Computed values

α-Si<sub>3</sub>N<sub>4</sub> in P31c, holes in the valence band / r2SCAN + spin-orbit coupling / S (300 K, doping 1e+18 cm⁻³) 669 uV/K / S (300 K, doping 1e+19 cm⁻³) 471 uV/K / S (300 K, doping 1e+20 cm⁻³) 271 uV/K / S (300 K, doping 1e+21 cm⁻³) 63 uV/K
Y2SnSe4 in C2/m, electrons / HSE06 + spin-orbit coupling / S (300 K, doping 1e+18 cm⁻³) -541 uV/K / S (300 K, doping 1e+19 cm⁻³) -344 uV/K / S (300 K, doping 1e+20 cm⁻³) -159 uV/K / S (300 K, doping 1e+21 cm⁻³) -36 uV/K
ZrSe2 in R-3m, electrons / HSE06 + spin-orbit coupling / S (300 K, doping 1e+18 cm⁻³) -522 uV/K / S (300 K, doping 1e+19 cm⁻³) -326 uV/K / S (300 K, doping 1e+20 cm⁻³) -146 uV/K / S (300 K, doping 1e+21 cm⁻³) -41 uV/K
Lu2ZnO4 in C2/m, electrons / r2SCAN + spin-orbit coupling / S (300 K, doping 1e+18 cm⁻³) -406 uV/K / S (300 K, doping 1e+19 cm⁻³) -216 uV/K / S (300 K, doping 1e+20 cm⁻³) -70 uV/K
CrGa<sub>4</sub> in Im-3m, electron transport / HSE06 + spin-orbit coupling / S (300 K, doping 1e+18 cm⁻³) 22 uV/K / S (300 K, doping 1e+19 cm⁻³) 21 uV/K / S (300 K, doping 1e+20 cm⁻³) 13 uV/K / S (300 K, doping 1e+21 cm⁻³) -17 uV/K
BiNbO<sub>4</sub> in I4<sub>1</sub>/a, holes in the valence band / r2SCAN + spin-orbit coupling / S (300 K, doping 1e+18 cm⁻³) 673 uV/K / S (300 K, doping 1e+19 cm⁻³) 474 uV/K / S (300 K, doping 1e+20 cm⁻³) 278 uV/K / S (300 K, doping 1e+21 cm⁻³) 98 uV/K
Y<sub>3</sub>NbO<sub>7</sub> in C222<sub>1</sub>, holes in the valence band / HSE06 + spin-orbit coupling / S (300 K, doping 1e+18 cm⁻³) 584 uV/K / S (300 K, doping 1e+19 cm⁻³) 386 uV/K / S (300 K, doping 1e+20 cm⁻³) 198 uV/K / S (300 K, doping 1e+21 cm⁻³) 74 uV/K
Ag<sub>2</sub>MgSiS<sub>4</sub> in I-42m, electron transport / HSE06 + spin-orbit coupling / S (300 K, doping 1e+18 cm⁻³) -320 uV/K / S (300 K, doping 1e+19 cm⁻³) -141 uV/K / S (300 K, doping 1e+20 cm⁻³) -38 uV/K